Simulation summary

Formula & Case & Method & Remark & Result \\
\hline
amorphous SiO2 with 4.1 OH per nm² & reaction O-[C3H9Si]* + RuCpEt(CO)2 → O-Ru(C5H5)(CO)2* + [C3H9Si]Et (RuCpEt(CO)2 = dicarbonyl(cyclopentadienyl)(ethyl)ruthenium) at a full inhibitor layer of (dimethylamino)trimethylsilane (bound by SiMe3(NMe2) + H* → SiC3H9* + C2H7N; 2.8 per nm²), less one molecule per cell,, 1.45 nm² cell & r²SCAN+rVV10 & not checked against measurements; from a constrained structure, not a true saddle; one patch of a glass that a learned potential made; the slab has a lower form & transition-state energy relative to the separated reactants 4.25 eV; activation barrier from the adsorbed state 4.95 eV \\
bare Cu(111) & reaction Ru(tmm)(CO)3 → Ru(tmm)(CO)2* + CO* (Ru(tmm)(CO)3 = tricarbonyl(trimethylenemethane)ruthenium) at a full inhibitor layer of hexanethiol (bound by HexSH → C6H13S* + ½ H2; 6.1 per nm²), less one molecule per cell,, 1.48 nm² cell & rev-vdW-DF2//r²SCAN+rVV10 & not checked against measurements; an unconfirmed saddle; the inhibitors move aside, over an unknown barrier & transition-state energy relative to the separated reactants 2.59 eV; activation barrier from the adsorbed state 3.08 eV; increase in TS energy caused by the inhibitor, relative to the uninhibited surface, each at its best site 2.66 eV \\
amorphous Si3N4 with 4.3 NH2 and 4.3 NH per nm² & reaction [C6H5S]* + HfCp(NMe2)3 → NMe2* + [C6H5S]Hf(C5H5)(NMe2)2 (HfCp(NMe2)3 = (cyclopentadienyl)tris(dimethylamido)hafnium) at a full inhibitor layer of benzenethiol (bound by PhSH + NH2* → C6H5S* + NH3; 3.4 per nm²), less one molecule per cell,, 1.16 nm² cell & optB88-vdW//r²SCAN+rVV10 & not checked against measurements; from a constrained structure, not a true saddle; its edge-sharing tetrahedra may be unusually reactive; one patch of a glass that a learned potential made; the slab has a lower form & transition-state energy relative to the separated reactants 3.03 eV; activation barrier from the adsorbed state 4.17 eV \\
amorphous HfO2 & reaction Hf-O + CH3OH → Hf-OCH3 + H-O of one molecule with one Hf-O bond, at one 2.2 Å bond picked as typical, with the attacked Hf bonded to 8 O, and the leaving O to 3 Hf at angles of 103° and 144° to the bond & rev-vdW-DF2 on r²SCAN+rVV10 geometries & barely checked against measurements; a learned potential made the glass; other bonds change too; probably about 0.2 eV too low, to judge by coupled cluster on molecules; the search is unsure in glasses with a metal; the attacked bond doesn't fully break & ΔE‡ (relative to the separated gas molecule and glass) 4.55 eV \\